Calculations on V$_2$SnO$_6$ (C2/m) with DFT (r2SCAN) yield a net magnetization of 0.22 μ_B/atom. Calculations on FeCrZr (C2/m) with DFT (r2SCAN) yield a net magnetization of 0.60 μ_B/atom. With r²SCAN+U, we obtain for NaCo2CrF8 (Cmmm) a net magnetization of 0.00 μ_B/atom. Calculations on FeBO3 (P63/mmc) with r²SCAN+U yield a net magnetization of 0.00 μ_B/atom. With r²SCAN+rVV10, we obtain for La$_8$GeAs$_5$ (I$\bar{4}$) a net magnetization of 0.00 μ_B/atom. Calculations on RbMoH2Cl8 (P-1) with r²SCAN+U+rVV10 yield a net magnetization of 0.08 μ_B/atom. Calculations on LiAgMnI4 (I-4) with r²SCAN+U+rVV10 yield a net magnetization of 0.71 μ_B/atom. Calculations on Sr2CuSi2O7 (P-421m) with DFT (r2SCAN) yield a net magnetization of 0.00 μ_B/atom.